Simulation summary

rhombohedral Sr3Zn7Al2 (R-3m, rhombohedral)
functional: DFT-r2SCAN
plasma frequency: 4.43 eV
√⟨v_F²⟩: 6.12 ×10⁵ m/s
ρ·λ: 16.5 ×10⁻¹⁶ Ω m²
minimum unscreened plasma frequency: 4.02 eV
ħω_p (max): 4.62 eV
figure of merit ρλ along the optimal transport axis: 15.6 ×10⁻¹⁶ Ω m²

rhombohedral CePaN2 (R-3m, rhombohedral)
functional: DFT-r2SCAN
plasma frequency: 3.11 eV
√⟨v_F²⟩: 3.25 ×10⁵ m/s
ρ·λ: 18.0 ×10⁻¹⁶ Ω m²
minimum unscreened plasma frequency: 3.07 eV
ħω_p (max): 3.19 eV
figure of merit ρλ along the optimal transport axis: 16.2 ×10⁻¹⁶ Ω m²

RhVTe4 (Cm)
functional: r2SCAN+rVV10
plasma frequency: 1.91 eV
√⟨v_F²⟩: 2.65 ×10⁵ m/s
ρ·λ: 39.4 ×10⁻¹⁶ Ω m²
minimum unscreened plasma frequency: 1.16 eV
ħω_p (max): 2.60 eV
figure of merit ρλ along the optimal transport axis: 21.4 ×10⁻¹⁶ Ω m²

hexagonal ZrCo6Ge6 (P6/mmm, hexagonal)
functional: DFT-r2SCAN
plasma frequency: 3.48 eV
√⟨v_F²⟩: 3.31 ×10⁵ m/s
ρ·λ: 15.4 ×10⁻¹⁶ Ω m²
minimum unscreened plasma frequency: 2.24 eV
ħω_p (max): 5.13 eV
figure of merit ρλ along the optimal transport axis: 7.61 ×10⁻¹⁶ Ω m²

triclinic CuAg2Zn9 (P-1, triclinic)
functional: DFT-r2SCAN
plasma frequency: 6.59 eV
√⟨v_F²⟩: 10.9 ×10⁵ m/s
ρ·λ: 13.0 ×10⁻¹⁶ Ω m²
minimum unscreened plasma frequency: 5.71 eV
ħω_p (max): 7.19 eV
figure of merit ρλ along the optimal transport axis: 11.5 ×10⁻¹⁶ Ω m²

Y2Pt6Ge (P-3m1)
functional: DFT-r2SCAN
plasma frequency: 3.69 eV
√⟨v_F²⟩: 5.15 ×10⁵ m/s
ρ·λ: 20.3 ×10⁻¹⁶ Ω m²
minimum unscreened plasma frequency: 3.47 eV
ħω_p (max): 4.10 eV
figure of merit ρλ along the optimal transport axis: 15.9 ×10⁻¹⁶ Ω m²

monoclinic Ba2GaSbAs (P21/m, monoclinic)
functional: r2SCAN+rVV10
plasma frequency: 2.29 eV
√⟨v_F²⟩: 4.23 ×10⁵ m/s
ρ·λ: 41.4 ×10⁻¹⁶ Ω m²
minimum unscreened plasma frequency: 0.69 eV
ħω_p (max): 3.67 eV
figure of merit ρλ along the optimal transport axis: 16.5 ×10⁻¹⁶ Ω m²

monoclinic Sc3Ir7Si4 (C2/m, monoclinic)
functional: DFT-r2SCAN
plasma frequency: 2.58 eV
√⟨v_F²⟩: 3.44 ×10⁵ m/s
ρ·λ: 28.3 ×10⁻¹⁶ Ω m²
minimum unscreened plasma frequency: 1.63 eV
ħω_p (max): 3.21 eV
figure of merit ρλ along the optimal transport axis: 19.8 ×10⁻¹⁶ Ω m²